Simulation summary

ZrTiN2 (space group C2/m) / DFT (r2SCAN) / mean Zr–neighbor distance (6 nearest neighbors): 2.243 Å
ordered Mo$_{0.5}$W$_{0.5}$O$_3$ (space group P4mm), 1 + 1 superlattice / DFT (r2SCAN) (remark: doubtful) / m$_e$*: 0.26 m_0
ordered In$_{0.5}$Ga$_{0.5}$Se, two-dimensional (2D) nanosheet / r2SCAN+rVV10 (remark: doubtful) / CBM depth below vacuum: 4.31 eV
TaMo$_2$ (space group Fmmm) / DFT (PBEsol) / ΔH$_f$: -0.09 eV/atom